Computed values

Q: What does MACE-MPA-0 (machine-learned potential) give for rhombohedral Bi1 La6 Se12 [R-3, no. 148] (remark: without LO-TO splitting)?
A: The highest-frequency Γ mode without LO–TO splitting is 172 cm-1.

Task: estimate the hybrid DFT (HSE06) result for tetragonal Ba1 Mg1 Zn1 [P4/nmm, no. 129] (remark: doubtful: the average over energy may be far from the value at the Fermi level itself, and can even change the other way).
Answer: D(E) averaged from about 0.2 eV below to about 0.2 eV above E_F 0.593 states/eV per atom

Q: What does DFT (LDA) give for tetragonal As1 La2 S1 [P4/mmm, no. 123]?
A: The formation energy per atom is -1.96 eV/atom.

Task: estimate the DFT (r2SCAN) result for antiperovskite Mg3NBi (at 10 gigapascals).
Answer: atomic volume 15.3 Å³ per atom

Q: What does MGGAC give for Rb4AuI2Cl [P2/m] (remark: doubtful)?
A: The conduction-band effective mass is 0.86 m_0.

Task: estimate the PET-MAD-S 1.6 (machine-learned potential) result for ZnAlGaSe2STe [P1].
Answer: formation energy per atom -0.83 eV/atom

Task: estimate the DFT-PBEsol result for monoclinic Ca1 Ge1 In2 Si1 [C2/m, no. 12].
Answer: atomic volume 24.0 Å³ per atom

Q: What does SevenNet-l3i5+D3(BJ) (machine-learned potential) give for monoclinic Al1 As1 In2 P2 [Cm, no. 8]?
A: The bulk modulus K is 62 GPa.